Simulation summary

DFT-HSE06 gives LiHP2O6 (C2/c, monoclinic) a calculated Eg of 7.76 eV. DFT-r2SCAN gives the aluminum(III) oxide (010) surface (Cc, monoclinic) a surface formation energy of 0.64 J m⁻². Measurements on Al2O3 (phase not stated) find a mean surface energy of 0.905 J/m² (polycrystal). DFT-r2SCAN gives the (101) surface plane of tantalum vanadium carbide (Ta2V3C4) (C2/m, monoclinic) a work function of 4.18 eV. r2SCAN+D4 gives Sb2C4O5F12 (C2/c, monoclinic) a heat of formation of -1.80 eV per atom. DFT-r2SCAN predicts that scandium indium nitride (Sc2InN) (P6_3/mmc, hexagonal) has a K0 of 109 GPa. r2SCAN+rVV10 gives magnesium mercury telluride (MgHgTe2) (Pmn2_1, orthorhombic) a calculated Eg of 0.98 eV. r2SCAN+U predicts that PtVO4 (I41md) has a ρ of 8.29 g/cc and an energy relative to the most stable decomposition products of -4 meV atom⁻¹. r2SCAN+DMFT at 600 K with a fixed double counting, paramagnetic predicts that intermetallic Mn5Co3 (Cmmm, orthorhombic) has an energy gap from paramagnetic DMFT of 0.0 eV, a largest unscreened (instantaneous) local moment along one axis within DMFT of 3.32 Bohr magnetons and a largest long-lived local moment along one axis in paramagnetic DMFT of 3.01 Bohr magnetons.